Mg2ZnHgSSe3 (Pm) / DFT-r2SCAN (remark: doubtful: it includes the strain energy of another functional's geometry) / Mg3HgSSe3–Zn3HgSSe3 mixing energy (Pm endmembers as reference): -8.776 meV atom⁻¹